Simulation summary

uncovered (110) face of tungsten, surface W atom (bonded to 10 W, and to N and Hf of the adsorbate; 0.1 Å above the adsorbate-free surface's top heavy atom) beside the adsorbed product of the step Hf(NMe2)4 → Hf(NMe2)3* + NMe2*, coverage 0.88 per nm² | RPBE ΔSCF on r2SCAN+rVV10 geometries (remark: its lab check passed, but had no case like this; the product may have lower forms) | core-level W 4f7/2 binding energy (from the Fermi level, calibrated to one measured line) 31.32 eV | core-level W 4f7/2 binding-energy shift (relative to the substrate's own line) -0.07 eV